At the LDA level, the (010) surface of LaYNiCu (Amm2) (5.6 Å film) (remark: doubtful: it includes the strain energy of another functional's geometry) shows a γ_surf of 1.34 J m⁻². At the PBEsol level, neutral fluorine at an interstitial site in SnGe2 (No. 25) (24-atom cell, Sn-rich growth conditions) shows a defect formation energy of -2.28 eV. At the HSE06 level, HfZr7Fe2Ni2As4 (No. 8) (remark: doubtful: it includes the strain energy of another functional's geometry) shows an E_f of -0.71 eV atom⁻¹. At the LDA level, the (11-20) surface plane of Fe6Co (No. 148) (10.5 Å slab) shows a theoretical VBM–CBM gap of 0.00 eV. At the r²SCAN level, a neutral silicon vacancy defect (site 1 of 2) in SnSi3O8 (No. 5) (24-atom supercell) shows a net spin magnetic moment per cell of 4 Bohr magnetons. At the PBEsol level, RhCuZn6 (No. 25) shows a density of states within about 0.4 eV of the Fermi energy of 0.295 states/eV per atom. According to TM, the (110) surface plane of HfPd2Au (No. 123) (7.3 Å slab) has an E_vac − EF of 4.62 eV. At the MACE-MPA-0 (machine-learned potential) level, Cr2CoC (No. 62) shows an isotropic shear modulus μ (Hill approximation) of 109.1 GPa, a Young's modulus E in the Hill approximation of 284.7 GPa, a ν (Hill average) of 0.304, a vL (polycrystal) of 7.042 km s⁻¹, a shear sound speed (polycrystalline) of 3.733 km s⁻¹ and a Debye temperature ΘD from the average sound velocity of 591.2 K. According to HSE06, a neutral sulfur vacancy defect (site 1 of 3) in TaMoS3Se (No. 164) (36-atom simulation cell, with respect to the elemental phases) (remark: doubtful: it includes the strain energy of another functional's geometry) has a defect formation energy of 3.39 eV. According to PET-OMat-S (machine-learned potential), Mo4InGeC2 (P-6m2) has a C44 of 101.2 GPa, a ν (Hill average) of 0.303, a vL (polycrystal) of 5.697 km s⁻¹, a shear sound speed (polycrystalline) of 3.031 km s⁻¹ and a Debye temperature ΘD from the average sound velocity of 417.4 K. At the LDA level, TaSe2 (No. 187) shows a density of states within about 0.4 eV of the Fermi energy of 0.681 states/eV per atom. At the PBEsol level, the (110) surface of SrCa2Al (P4mm) (10.9 Å film) shows a density of states within about 0.2 eV of the Fermi energy of 0.946 states/eV per atom. At the PBEsol+DMFT level, Ir3Co (No. 187) shows a largest paramagnetic-state d-shell local moment at long times of 0.812 Bohr magnetons, a maximum equal-time d-shell moment of 1.684 Bohr magnetons and a quasiparticle mass enhancement 1/Z of 1.591. At the r2SCAN+D3(BJ) level, HfVS2Se2 (No. 12) shows a density of states within about 0.2 eV of the Fermi energy of 0.345 states/eV per atom, a near-EF spin polarization of 73.78 % and a maximum spin magnetic moment on a single atom of 1.419 Bohr magnetons. At the HSE06 level, Sn substituting for Al in Ti5ZnAl2 (C2/m) (1 in 8) shows a substitution energy E_sub of 0.30 eV. At the r2SCAN+rVV10 level, the (10-10) surface plane of Sc4PtNi2Au (No. 166) (6.6 Å slab) shows a density of states within about 0.2 eV of the Fermi energy of 0.708 states/eV per atom.